First-principles data

compound  case  method  remark  energy change from the bare film (per pair of charges put on the faces, negative if favorable) [eV]
free-standing wz-ZnO(0001) (bulk space group P6_3mc, thickness of 4 cation layers)  2×2 cell, with 1 × (O²⁻ added on the positive face and O²⁻ taken off on the negative face) per 36 Å² cell  LDA on r2SCAN+rVV10 geometries  not checked against measurements; rough, as the bare film leaves this phase  2.357